When the scandium rhenium silicide Sc2ReSi2 (P4/mbm) is calculated with r2SCAN, for its lowest face, the γs is 1.97 J/m^2 and the workfunction ϕ is 4.15 eV.

We ran r2SCAN+rVV10, for its lowest face on Ag1 Ca7 Cl4 Cu6 O12 (Amm2) and found that its γs is 0.25 J/m^2 and its workfunction ϕ is 6.17 eV.

When I2 Nb40 Rb2 Sb11 Te4 (Imm2) is calculated with PBEsol, for its lowest face, the γs is 0.03 J/m^2 and the workfunction ϕ is 4.56 eV.

When the barium silver oxide Ba3Ag2O5 (Pbca) is calculated with r2SCAN, for its lowest face, the γs is 0.54 J/m^2 and the E_vac − E_VBM for this surface is 4.37 eV.

We ran r2SCAN+rVV10, for its lowest face on the indium vanadium chloride In2V3Cl8 (P63/mmc) and found that its γs is 0.09 J/m^2.

We ran r2SCAN+rVV10, for its lowest face on Cs1 Nb16 Si4 Te16 (P4/m) and found that its γs is 0.13 J/m^2 and its workfunction ϕ is 4.13 eV.

We ran r2SCAN, for its lowest face on the lithium tantalum oxide LiTaO2 (P63/mmc) and found that its γs is 1.16 J/m^2 and its E_vac − E_VBM for this surface is 1.63 eV.

We ran PBEsol, for its lowest face on Ti21N23 (P4/mmm) and found that its γs is 0.46 J/m^2 and its workfunction ϕ is 3.93 eV.

We ran PBEsol, for its lowest face on the cesium yttrium nitride CsY30N30 (Fmmm) and found that its γs is 0.10 J/m^2 and its workfunction ϕ is 1.44 eV.

We ran r2SCAN+rVV10, for its lowest face on B3 K1 Li1 Si1 (R-3m) and found that its γs is 0.14 J/m^2 and its E_vac − E_VBM for this surface is 1.71 eV.

When the barium gallium carbide Ba9Ga8C48 (P-6m2) is calculated with r2SCAN+rVV10, for its lowest face, the γs is 0.29 J/m^2 and the workfunction ϕ is 1.71 eV.

We ran r2SCAN+rVV10, for its lowest face on B5 Mg1 Na1 Tb1 Zr2 (P-3m1) and found that its γs is 0.32 J/m^2 and its workfunction ϕ is 2.92 eV.